Simulation summary

Crystal & Symmetry & Case & Method & Result \\
\hline
MnNbB4 & Pmmm & uniaxial strain ε = +3% along [010] & PBEsol & maximum distance from Mn to its first-shell neighbors 2.377 Å; mean ε_trans -0.489 % \\
GaPtMn2 & Pmmm & - & PBEsol & maximum distance from Mn to its first-shell neighbors 2.748 Å \\